DFT results

Formula & Symmetry & Case & Theory & Specific surface energy [J/m^2] \\
\hline
Ba$_8$As$_5$Se(100) surface & I-4 & outermost layer a half layer of As, subsurface 2 Ba & r2SCAN+rVV10 & 0.60 \\
Fe$_2$O$_2$(TeO$_3$) & P2$_1$/c & (10-1) face, outermost layer O, subsurface O and Fe & r2SCAN+U & 0.98 \\